DFT results

[r2SCAN meta-GGA] CoRu₄Ga₅ (P4/mmm): average Bader volume per Co atom = 12.3 Å3, average Bader volume per Ru atom = 16.1 Å3, average Bader volume per Ga atom = 11.0 Å3
[r2SCAN meta-GGA] HfNb₁₁ (Cmmm): average Bader volume per Hf atom = 16.7 Å3, average Bader volume per Nb atom = 18.5 Å3
[r2SCAN meta-GGA] Hf₆Sn₂B (P6̄2m): average Bader volume per Hf atom = 17.6 Å3, average Bader volume per B atom = 16.8 Å3, average Bader volume per Sn atom = 28.3 Å3
[r2SCAN+rVV10] Sr3P2 (I-42d): average Bader volume per Sr atom = 21.5 Å3, average Bader volume per P atom = 42.8 Å3
[r2SCAN meta-GGA] V₂Ni₈As (C2/m): average Bader volume per V atom = 9.3 Å3, average Bader volume per Ni atom = 11.2 Å3, average Bader volume per As atom = 14.3 Å3
[r2SCAN+U] Ba₃NiGe₂O₈ (P3̄m1): average Bader volume per Ba atom = 22.7 Å3, average Bader volume per Ni atom = 9.1 Å3, average Bader volume per Ge atom = 7.7 Å3, average Bader volume per O atom = 14.4 Å3
[r2SCAN+rVV10] RbCuIrBr₆ (C2): average Bader volume per Rb atom = 29.3 Å3, average Bader volume per Cu atom = 11.7 Å3, average Bader volume per Ir atom = 16.2 Å3, average Bader volume per Br atom = 33.9 Å3
[r2SCAN+U] Co3Sb4O6F6 (R3): average Bader volume per Co atom = 9.0 Å3, average Bader volume per Sb atom = 19.9 Å3, average Bader volume per O atom = 14.0 Å3, average Bader volume per F atom = 13.8 Å3
[r2SCAN+rVV10] Rb₃PaNp₃S₈ (R3̄m): average Bader volume per Rb atom = 28.5 Å3, average Bader volume per Pa atom = 20.4 Å3, average Bader volume per Np atom = 21.4 Å3, average Bader volume per S atom = 33.4 Å3
[r2SCAN meta-GGA] La2SeF4 (P42/mnm): average Bader volume per La atom = 18.2 Å3, average Bader volume per Se atom = 28.7 Å3, average Bader volume per F atom = 12.9 Å3
[r2SCAN+U] Mg₃Fe₂O₅ (P1̄): average Bader volume per Mg atom = 4.5 Å3, average Bader volume per Fe atom = 9.1 Å3, average Bader volume per O atom = 13.0 Å3
[r2SCAN meta-GGA] Ho₂Ni₁₂As₇ (P6̄): average Bader volume per Ho atom = 15.0 Å3, average Bader volume per Ni atom = 11.5 Å3, average Bader volume per As atom = 16.4 Å3
[r2SCAN meta-GGA] VAgGa (P4/nmm): average Bader volume per V atom = 12.0 Å3, average Bader volume per Ag atom = 18.2 Å3, average Bader volume per Ga atom = 15.7 Å3
[r2SCAN+rVV10] Ag₃AsSe₄ (Pmn2₁): average Bader volume per Ag atom = 21.5 Å3, average Bader volume per As atom = 18.1 Å3, average Bader volume per Se atom = 28.5 Å3
[r2SCAN meta-GGA] CuAu₉In₂ (P4/mmm): average Bader volume per Cu atom = 11.7 Å3, average Bader volume per Au atom = 18.8 Å3, average Bader volume per In atom = 15.3 Å3
[r2SCAN+rVV10] Dy₄BIBr₄ (C2/m): average Bader volume per Dy atom = 17.6 Å3, average Bader volume per B atom = 23.1 Å3, average Bader volume per I atom = 43.5 Å3, average Bader volume per Br atom = 35.0 Å3
[r2SCAN meta-GGA] DyCr₆Ge₆ (Amm2): average Bader volume per Dy atom = 15.9 Å3, average Bader volume per Cr atom = 12.1 Å3, average Bader volume per Ge atom = 19.4 Å3
[r2SCAN meta-GGA] Ni4Ag2Si7 (C2/m): average Bader volume per Ni atom = 13.0 Å3, average Bader volume per Ag atom = 17.8 Å3, average Bader volume per Si atom = 13.2 Å3
[r2SCAN meta-GGA] Sc₅Co₂Pd (I4/mcm): average Bader volume per Sc atom = 13.0 Å3, average Bader volume per Co atom = 24.1 Å3, average Bader volume per Pd atom = 37.1 Å3
[r2SCAN meta-GGA] TaMn₂Co₃ (Cmmm): average Bader volume per Ta atom = 13.4 Å3, average Bader volume per Mn atom = 11.3 Å3, average Bader volume per Co atom = 13.5 Å3
[r2SCAN meta-GGA] Co₃Sn₂ (Pnma): average Bader volume per Co atom = 12.7 Å3, average Bader volume per Sn atom = 19.3 Å3
[r2SCAN meta-GGA] Sr₃CaO₄ (Pm3̄m): average Bader volume per Sr atom = 16.5 Å3, average Bader volume per Ca atom = 13.1 Å3, average Bader volume per O atom = 17.2 Å3
[r2SCAN+rVV10] C₂₂H₂₀N₂O₈ (P1̄): average Bader volume per C atom = 9.1 Å3, average Bader volume per H atom = 4.6 Å3, average Bader volume per O atom = 17.9 Å3, average Bader volume per N atom = 12.2 Å3
[r2SCAN+rVV10] CsAg₃HfS₄ (P4̄3m): average Bader volume per Cs atom = 40.1 Å3, average Bader volume per Ag atom = 26.1 Å3, average Bader volume per Hf atom = 13.7 Å3, average Bader volume per S atom = 31.2 Å3